Q: What does DD-r2SCAN give for an oxygen–indium divacancy (Va_{O}–Va_{In}) in bixbyite In2O3 (In site, CN = 6 (O), d_avg = 2.19 Å, M = 1 μB (q = 0), 0 μB (q = -1)) (remark: one charge is never the lowest (negative U); the host also self-traps holes; such barriers missed their lab check, and real ones can be far lower)?
A: The hole capture barrier from Marcus theory (initial charge state -1) is 0.13 eV.

Task: estimate the hybrid DFT (HSE06) result for a vacancy–Al defect pair (Va_{O}–Al_{Hf}) in HfO2 [No. 29] (charge 0, spin 1/2, on the O site with 4 Hf at a mean 2.18 Å, about C1 symmetry, nucleus: Hf with 7 O at 2.06 to 2.25 Å, 3.75 Å from the atom with the most spin) (remark: the electron may be partly the host's own).
Answer: spin density integrated over the atom's Voronoi cell 0.005 electrons and Nd↑ − Nd↓ in the atom's PAW sphere 0.005 electrons

Q: What does r2SCAN+rVV10 give for the band of the Si-O stretch of OH bonded to Si and Zn (one mode per cell) at the reacting site before the step Zn-O-H* + HfCl4 → Zn-O-HfCl3* + HCl (earlier: ZnMe2 binds at O-H and loses Me as CH4, then H2O replaces the grafted group's Me with OH, releasing CH4) on (101)-oriented alpha-cristobalite SiO2 with 4.9 Q3 Si-OH surface sites per nm² (in-plane cell area of 1.6 nm²)?
A: The mean bond distance of the stretching bonds is 1.658 Å and the Cartesian harmonic force constant k coupling the two atoms along their bond is 21.8 eV/Å².

Task: estimate the DD-PBE0 on HSE06 geometries result for O on N's site next to a vacancy of N in BN [F-43m] (charge +1, spin 1/2, about Cs symmetry, nucleus: O with 3 B at 1.54 to 1.55 Å, part of the defect, 2.27 Å from the atom with the most spin) (remark: this charge is never the stable one).
Answer: isotropic ¹⁷O hyperfine constant A_iso -35.5 MHz, A_dip(¹⁷O) (A∥ = A_iso + 2A_dip) -4.95 MHz, ¹⁷O NQCC 6.70 MHz and spin density integrated over the atom's Voronoi cell 0.034 electrons

Task: estimate the r2SCAN+rVV10 on rescaled rev-vdW-DF2 geometries result for Ni in place of one Si atom 4.5 Å below the Mo/Si-terminated tetragonal MoSi2(110) surface (remark: the same calculation in rev-vdW-DF2 missed its lab check on pure metals).
Answer: E_f(Ni_Si) referenced to solid Si and FM bulk Ni 1.97 eV

Q: What does r2SCAN on HSE06 geometries give for a Li–Fe defect pair (Li_{i}–Fe_{Ga}) in wurtzite GaN [No. 186] (charge 0, spin 2, about Cs symmetry, nucleus: Ga with 4 N at 1.91 to 1.96 Å, 3.06 Å from the atom with the most spin, mean of 2 alike)?
A: The e²qQ/h for ⁶⁹Ga is -7.32 MHz and the spin density integrated over the atom's Voronoi cell is 0.010 electrons.

Task: estimate the DFT (r2SCAN) result for Sc migration by the vacancy mechanism in ZrN [Fm-3m] (on Zr's site, paired with a vacancy of Zr).
Answer: Bader charge on Sc at the saddle point 1.66 e, m_Sc at the TS 0 μB, relaxation volume at the saddle point 2.8 Å3, nearest scandium-nitrogen distance at the transition state 2.14 Å and nearest scandium-zirconium distance at the transition state 2.68 Å

Q: What does rev-vdW-DF2 give for the band of the bend of CH bonded to two C and Ru (mixed with the C-C stretch of CH bonded to two C and Ru; the 4th highest in wavenumber of 6 such; 2 modes per cell) at the reacting site after the step RuCp2 → Ru(C5H5)* + C5H5* on Ir(111), with a quarter layer of O in fcc hollows (2×2) (in-plane cell area of 1.0 nm²) (remark: such values missed their lab check in r2SCAN+rVV10; the product may have lower forms)?
A: The intensity-weighted average harmonic wavenumber is 988 cm-1.

Task: estimate the r2SCAN+rVV10//rev-vdW-DF2 result for adsorbed N atom on the Si-terminated (10-12) surface of NbSi2 carrying 15.6 preadsorbed Si per nm² (in-plane cell area 1.53 nm²) (remark: the same calculation in rev-vdW-DF2 missed its lab check on clean surfaces; the surface itself rearranges; the layer rearranges into a lower form than its reference; the layer has a lower arrangement that the search missed; the layer is metastable).
Answer: formation energy (reference species: NH3(g), H2(g)) -0.07 eV and change in adsorption energy relative to the clean surface (positive = weaker binding) 0.20 eV

Q: What does PBEsol ΔSCF on r2SCAN+rVV10 geometries give for a surface O atom (bonded to Zn and Ga, and to Ga of the adsorbate; 0.5 Å below the adsorbate-free surface's top heavy atom) beside intact adsorbed Ga(NMe2)3 on amorphous InGaZnO4 with a surface OH density of 6.9 nm⁻² (areal coverage of 0.86 per square nanometer) (remark: its lab check passed, but had no case like this; one small patch, and a learned potential made the glass; the surface is metastable, as it has a lower form; a bond of the surface opens)?
A: The O 1s core ionization energy (relative to the vacuum level of the surface with no adsorbate, calibrated using one experimental peak) is 535.21 eV and the EB(O 1s) − EB(substrate O 1s) is 0.57 eV.

Task: estimate the LC-ωPBE-D3(BJ)/SMD//B3LYP-D4 with no outer waters and a literature proton hydration energy result for the aqueous equilibrium [Ru(C3H2O4)2(H2O)2]⁻ ⇌ [Ru(C3H2O4)2(OH)(H2O)]²⁻ + H⁺ (ligand, in any protonation state: malonate) (remark: the same calculation in ωB97M-V/SMD missed its lab check; the method's mean absolute error on like measurements is 4.1 log units).
Answer: −log Ka at 25 °C 7.4

Q: What does RPBE give for an isolated Rh adatom at an Sb-alloyed A-type step edge on Rh(111) (Sb in alternate edge sites) (remark: the same calculation in r2SCAN+rVV10 missed its lab check on barriers; the adatom is metastable, as it's lower once it enters or rearranges the surface; relaxed in another spin state, of nearly the same energy; the added element's arrangement is assumed)?
A: The upper-terrace surface diffusion activation energy, hop mechanism is 0.138 eV, the saddle-point energy for hopping down the step relative to the terrace-diffusion saddle point is 0.672 eV and the Schwoebel barrier for exchange at the step edge (descent saddle less terrace saddle) is -0.082 eV.

Task: estimate the DFT (PBEsol) result for the band of the antisymmetric Ru-O stretch of O bonded to three Ru and Si (one mode per cell) at the reacting site after the step SiMe3(NMe2) → SiMe3* + NMe2* on Ru(0001) with a (2×2) O adlayer at quarter-monolayer coverage in hcp hollows (in-plane cell area of 1.0 nm²) (remark: the product may have lower forms).
Answer: mean bond distance of the stretching bonds 2.185 Å

Q: What does harmonic transition-state theory on RPBE//rev-vdW-DF2 give for the reaction Zr(CH3CH(CH2)CH3)F3* → Zr(CH3C(CH2)CH3)F3* + H* on Al-terminated D023-ZrAl3(110) (remark: the barrier may be too low, as DFT didn't follow the whole path)?
A: The lg(k_fwd/s⁻¹) at 200 °C is 10.1, the lg(k_fwd/s⁻¹) at 300 °C is 10.7, the lg(k_fwd/s⁻¹) at 400 °C is 11.1 and the log10 of the reverse rate constant in s⁻¹ at 300 °C, per site at unit coverages is 10.3.

Q: What does DFT (r2SCAN) give for an In atom (bonded to 5 O; to 6 O without the defect; 2.52 Å from the defect) at an O vacancy (charge +2; the missing O was bonded to 4 In; nearest metals In at 2.4 Å, In at 2.4 Å, In at 2.5 Å, In at 2.6 Å and Zn at 3.7 Å) in amorphous ternary oxide containing indium and zinc in a mole ratio of 5 to 1 (remark: not checked against measurements; a learned potential made the glass; without the cell's charged background, about 0.2 eV higher per unit of positive charge; with the core hole its sign may differ)?
A: The initial-state ΔBE(In 1s) vs. the In mean in the defect-free film is 0.30 eV and the initial-state indium 1s core-electron binding energy minus that of the same atom without the defect is 0.39 eV.

Q: What does RPBE ΔSCF on r2SCAN+rVV10 geometries give for a C atom (bonded to H, 2 C and Ni) of intact adsorbed NiCp2 on pristine Mo(110) (areal coverage of 0.89 per square nanometer) (remark: not checked against measurements; partly dissociated, with a bond stretched by over 18%; at best metastable, as a reacted form is lower)?
A: The shift in C 1s core ionisation energy (binding energy plus adsorbate-free surface work function) relative to carbon attached to 4 H in CH4 gas is -2.27 eV.

Q: What does DFT (r2SCAN) give for an In atom (with a share of the trapped electrons; neighbours O at 2.08, 2.18 and 2.24 Å; nearest metal In at 2.97 Å; 1.56 Å from the defect) at an O vacancy (charge 0; the missing O was bonded to 3 In; nearest metals In at 1.6 Å, In at 2.2 Å, In at 2.6 Å, In at 2.8 Å and Ga at 3.0 Å) in amorphous ternary oxide containing indium and gallium in a mole ratio of 3 to 1 (remark: not checked against measurements; a learned potential made the glass; with the core hole its sign may differ)?
A: The initial-state ΔBE(In 1s) vs. the In mean in the defect-free film is 0.53 eV and the initial-state indium 1s core-electron binding energy minus that of the same atom without the defect is 0.16 eV.

Task: estimate the HSE06 ΔSCF on r2SCAN+rVV10 geometries result for a Cl atom (bonded to Mo; Cl-Mo 2.28 Å) of intact adsorbed MoOCl4 on bare monoclinic ZrO2(-111) (coverage 0.75 per nm²) (remark: its lab check passed, but had no case like this; partly dissociated, with a bond stretched by over 18%).
Answer: Cl 2p3/2 core ionization energy (relative to the vacuum level of the surface with no adsorbate, calibrated using one experimental peak) 204.17 eV

Q: What does DFT (r2SCAN) give for vacancy-assisted Bi migration in RhAl [No. 221] (substitutional on the Al site, paired with an Al vacancy, chemical potentials limited by the elemental phases or spontaneous vacancy formation, competing compounds neglected) (remark: this method missed its lab check; an upper bound; diffusion in real samples may be far faster)?
A: The Ea for diffusion, equilibrium cv, Rh-rich is 1.43 eV and the Ea for diffusion, equilibrium cv, Al-rich is 3.22 eV.

Q: What does rev-vdW-DF2 give for Zr in place of one Al atom 1.1 Å below the Al-terminated Al3Ti(110) surface?
A: The Zr z-coordinate relative to the top atoms of the clean slab (positive towards vacuum) is -1.21 Å, the Zr offset from the lattice site is 0.10 Å, the distance from the zirconium atom to its nearest titanium neighbor is 2.75 Å, the distance from the zirconium atom to its nearest aluminum neighbor is 2.87 Å, the AIM atomic charge q_Zr is 0.49 e and the largest host-lattice atomic displacement u_max is 0.10 Å.

Task: estimate the r2SCAN on HSE06 geometries result for a H–Zn defect pair (H_{i}–Zn_{Al}) in sapphire (Al2O3) (charge -1, spin 1/2, about C3 symmetry, nucleus: Zn with 1 H at 1.77 Å and 6 O at 1.99 to 2.15 Å, part of the defect, 1.77 Å from the atom with the most spin) (remark: this charge is never the stable one; the isotropic part lacks core polarization).
Answer: isotropic hyperfine coupling constant of ⁶⁷Zn -15.1 MHz and b(⁶⁷Zn) (hyperfine convention A∥ = a + 2b) 6.62 MHz

Task: estimate the DD-RSH-CAM result for an O interstitial (O_{i}) in ordered AlSb0.5As0.5 [No. 115] (alloy with ordered site occupancies) (remark: a lower state may be missing; this method missed its lab check on levels).
Answer: ZPL (h⁺ capture at q = -2) 0.92 eV, reorganization energy for hole capture by the q = -2 defect 0.37 eV, classical hole capture barrier (q = -2) 0.21 eV and emission maximum assuming radiative hole capture by a center of charge -2 0.55 eV

Q: What does hybrid DFT (HSE06) give for substitutional H on the P site (H_{P}) in ordered Ga0.75Al0.25P [No. 215] (alloy with ordered site occupancies)?
A: The (0/2+) thermodynamic transition level above the valence band edge is 0.91 eV and the (0/2+) thermodynamic transition level below the conduction band edge is 1.38 eV.

Q: What does r2SCAN+rVV10 give for the reaction N-H* + PO(OMe)3 → N-PO(OMe)2* + MeOH (first ligand exchange) on β-Si3N4(0001) with 6.0 NH2 and 6.0 NH per nm² (1.50 nm² cell)?
A: The vacuum-referenced highest occupied level of the reacted slab once any volatile product has desorbed is -4.28 eV, the vacuum-aligned lowest empty level of the slab after reaction and purge of any gaseous product is -0.47 eV and the shift in the cell's dipole toward the vacuum after the step and purge of any gaseous product, referenced to the pre-step surface is -0.03 e Å.

Task: estimate the r2SCAN with semicore states result for a Ga atom (bonded to 4 O at 1.82 to 1.88 Å) in amorphous In-Ga oxide (In:Ga = 1:5) (defect-free, quenched sample 6) (remark: such values missed their lab check; a learned potential made the glass; the sign means little, as η is near 1).
Answer: nuclear quadrupole coupling constant C_Q of ⁷¹Ga 14.1 MHz

Task: estimate the DFT (r2SCAN) result for substitutional Bi on the La site (Bi_{La}) in hexagonal La2O3 (in the q = -2 charge state) (remark: metastable, as the same atoms form a lower defect).
Answer: O Bader charge averaged over 2 atoms located 2.3 Å from the center of the defect -1.34 e, O Bader charge averaged over 2 atoms located 2.5 Å from the center of the defect -1.38 e, La Bader charge averaged over 2 atoms located 3.3 Å from the center of the defect 2.02 e, O Bader charge (one atom, 3.4 Å from the defect center) -1.34 e, La Bader charge averaged over 2 atoms located 3.4 Å from the center of the defect 2.06 e and O Bader charge averaged over 2 atoms located 3.7 Å from the center of the defect -1.42 e

Q: What does ωB97M-V//ωB97X-D3(BJ) give for the gas-phase dissociation Nb(O)H(OiPr)2 → NbO(OiPr)2 + H (remark: not checked against measurements)?
A: The dissociation energy at 0 K is 3.16 eV.

Q: What does DFT (r2SCAN) give for an O–Au defect pair (O_{i}–Au_{Si}) in diamond cubic Si [No. 227] (μ_tot(q = 0) = 1 μB, μ_tot(q = -1) = 0 μB) (remark: such values missed their lab check)?
A: The ΔE_rel at q = 0, initial geometry q = -1 is 0.11 eV, the electron–phonon coupling strength (Huang–Rhys factor) in charge state 0, from the geometry of charge state -1 is 5.8, the effective mode energy in charge state 0, one-dimensional 0/-1 configuration coordinate is 18 meV, the ΔE_rel at q = -1, initial geometry q = 0 is 0.10 eV, the electron–phonon coupling strength (Huang–Rhys factor) in charge state -1, from the geometry of charge state 0 is 5.8 and the effective mode energy in charge state -1, one-dimensional 0/-1 configuration coordinate is 18 meV.

Q: What does DFT (r2SCAN) give for an O atom (bonded to 3 In and 1 Ga; 3.52 Å from the defect) at interstitial H (charge -1; as H on metal; nearest metals Ga at 1.5 Å, In at 2.0 Å, In at 2.8 Å, Ga at 3.1 Å and In at 3.5 Å) in amorphous In-Ga oxide (In:Ga = 1:1) (remark: such values missed their lab check; a learned potential made the glass; usually not the lowest form at this charge; the sign means little, as η is near 1)?
A: The C_Q(¹⁷O) is 2.38 MHz and the electric field gradient asymmetry parameter is 0.91.

Task: estimate the DFT (r2SCAN) result for a Zn atom (neighbours O at 1.87, 1.98, 1.99 and 2.22 Å; nearest metal Zn at 2.72 Å; 3.55 Å from the defect) at interstitial H (charge +1; as a hydroxyl; nearest metals Zn at 2.4 Å, Zn at 2.5 Å, Zn at 2.6 Å, Zn at 3.2 Å and Zn at 3.2 Å) in amorphous Ga-Zn oxide (Ga:Zn = 1:2) (remark: not checked against measurements; a learned potential made the glass; without the cell's charged background, about 0.2 eV higher per unit of positive charge; with the core hole its sign may differ).
Answer: initial-state ΔBE(Zn 1s) vs. the Zn mean in the defect-free film 0.60 eV and initial-state zinc 1s core-electron binding energy minus that of the same atom without the defect 0.40 eV

Task: estimate the r2SCAN ΔSCF on r2SCAN+rVV10 geometries result for a Zr atom (bonded to 3 N and 5 C) of intact adsorbed ZrCp(NMe2)3 on clean Ge(100)-p(2×2) with buckled dimers (areal coverage of 0.78 per square nanometer) (remark: not checked against measurements; less sure, as electrons probably drifted into a level that the hole pulls down; less sure for a transition metal in a compound).
Answer: Zr 3d5/2 BE shift relative to Zr with 3 N and 5 C neighbors in free ZrCp(NMe2)3 molecules 1.24 eV and final-state (screening) part of the Zr 3d5/2 shift (relative to Zr bonded to 3 N and 5 C in gaseous ZrCp(NMe2)3) -1.92 eV

Task: estimate the HSE06//r2SCAN+rVV10 result for the removal of one surface atom as CF4(g) on 4H-SiC(11-20) with 7.5 F per nm² adsorbed onto the initially bare surface (surface area of 1.07 nm² per cell) (remark: not checked against measurements; an upper bound).
Answer: ΔE_removal at the most favorable site found, with any ligands drawn from the surface 8.75 eV